When K2PtBr4 (space group P4/mmm) is calculated with PBE, the ρ_calc is 3.91 g/cm³, the energy above the convex hull of competing phases is 8 meV atom⁻¹ and the atomization energy per atom is 2.97 eV atom⁻¹. When cubic Na2MgCuH6 (space group #225) is calculated with r2SCAN, the computed band gap is 0.00 eV. When orthorhombic ZnAlAsTe (space group #31) is calculated with r²SCANh, the computed smallest direct gap is 2.23 eV and the ρ_calc is 4.81 g/cm³. When LiLuSe2 (space group R-3m) is calculated with HSE06, the computed smallest direct gap is 3.87 eV, the ρ_calc is 6.35 g/cm³ and the energy above the convex hull of competing phases is -54 meV atom⁻¹.